First-principles data

Crystal & Case & Functional & Remark & Result \\
\hline
amorphous InGaZnO4 (cooled at 3 K/ps) & O atom (bonded to 1 Ga and 3 Zn at 1.84 to 2.10 Å), defect-free, quenched sample 3 & r²SCAN & such values missed their lab check; a learned potential made the glass & quadrupole coupling C_Q of ¹⁷O -2.86 MHz; field-gradient asymmetry η 0.17 \\
amorphous indium gallium zinc oxide with an atomic ratio of In:Ga:Zn = 3:1:1 & O atom (bonded to 1 In and 3 Zn; 2.71 Å from the defect) at interstitial H (charge +1; as a hydroxyl; nearest metals Zn at 2.5 Å, In at 2.7 Å, Zn at 2.7 Å, In at 2.8 Å and Zn at 2.8 Å) & HSE06 on r²SCAN geometries & such values missed their lab check; a learned potential made the glass & quadrupole coupling C_Q of ¹⁷O 2.14 MHz \\
In$_{2}$O$_{3}$ in the amorphous state & O atom (bonded to 4 In; 3.58 Å from the defect) at an O vacancy holding one H (charge +1; as H on metal; the missing O was bonded to 3 In; nearest metals In at 1.9 Å, In at 2.0 Å, In at 2.9 Å, In at 3.6 Å and In at 3.7 Å) & HSE06 on r²SCAN geometries & such values missed their lab check; a learned potential made the glass & quadrupole coupling C_Q of ¹⁷O -3.39 MHz \\
amorphous indium gallium zinc oxide with an atomic ratio of In:Ga:Zn = 4:2:3 & O atom (bonded to 1 In and 2 Ga at 1.91 to 2.14 Å), non-defective cell, melt-quench realization 5 & r²SCAN & such values missed their lab check; a learned potential made the glass & quadrupole coupling C_Q of ¹⁷O 3.82 MHz; field-gradient asymmetry η 0.46 \\
amorphous indium gallium zinc oxide with an atomic ratio of In:Ga:Zn = 1:3:2 & O atom (bonded to 2 Ga and 2 Zn at 1.87 to 2.11 Å), non-defective cell, melt-quench realization 5 & LAK on r²SCAN geometries & such values missed their lab check; a learned potential made the glass & quadrupole coupling C_Q of ¹⁷O -2.64 MHz \\
amorphous indium gallium zinc oxide with an atomic ratio of In:Ga:Zn = 2:1:1 & O atom (bonded to 2 In and 1 Ga; 1.77 Å from the defect) at interstitial H (charge -1; as a hydroxyl; nearest metals In at 2.5 Å, Zn at 2.5 Å, In at 2.6 Å, In at 2.6 Å and Zn at 2.7 Å) & LAK on r²SCAN geometries & such values missed their lab check; a learned potential made the glass; metals trap two of the electrons, and in HSE06 such forms are almost never as stable as charge +1 & quadrupole coupling C_Q of ¹⁷O 4.03 MHz \\
amorphous indium gallium zinc oxide with an atomic ratio of In:Ga:Zn = 2:1:2 & O atom (bonded to 2 In, 1 Ga and 1 Zn; 3.88 Å from the defect) at interstitial H (charge +1; as a hydroxyl; nearest metals Zn at 2.4 Å, In at 2.5 Å, Ga at 2.5 Å, Ga at 2.5 Å and Zn at 2.6 Å) & r²SCAN & such values missed their lab check; a learned potential made the glass & quadrupole coupling C_Q of ¹⁷O -3.76 MHz; field-gradient asymmetry η 0.43 \\
amorphous indium gallium zinc oxide with an atomic ratio of In:Ga:Zn = 5:1:6 & O atom (bonded to 2 In and 2 Zn at 1.93 to 2.24 Å), non-defective cell, melt-quench realization 2 & r²SCAN with semicore states & such values missed their lab check; a learned potential made the glass; the sign means little, as η is near 1 & quadrupole coupling C_Q of ¹⁷O 2.14 MHz \\